Simulation summary

According to PBEsol on HSE06 geometries, a N–H defect pair (N_P–H_i) in cubic indium monophosphide (#216) (charge 0, spin 1/2, about C3v symmetry, nucleus: In with 4 P at 2.55 to 2.56 Å, 4.07 Å from the atom with the most spin, mean of 3 alike) (remark: the isotropic part lacks core polarization) has an indium-115 isotropic HFC constant of 168 MHz and a ¹¹⁵In dipolar hyperfine coupling T (A∥ = A_iso + 2T) of 5.94 MHz.
According to LAK on r2SCAN geometries, β-Ga2O3 (C2/m) with I on 5.56% of the O sites (3.2×10²¹ cm⁻³) (periodic array of neutral dopants, site beside 3 Ga (1 of them tetrahedral), at the undoped r2SCAN lattice, no spin-orbit coupling) (remark: not checked against measurements; the valence band edge is ill-defined) has a shift of the lowest VBM sublevel (doped − undoped) of -0.270 eV, a spectral weight (SW) of the lowest of the levels split from the top of the valence band of 48 %, an E_v(doped) − E_v(undoped) for the second-lowest sublevel of the split edge of 1.019 eV and a Bloch spectral weight of the second level of the split VBM in order of increasing energy of 27 %.